{"compound": "ZrK2Rb2Po4", "space_group": "#60", "method": "r2SCAN meta-GGA", "atomic volume [Å³/atom]": 47.5}
{"compound": "Ca2K2NClF2", "space_group": "#166", "method": "r2SCAN meta-GGA", "formation enthalpy [eV per atom]": -2.35}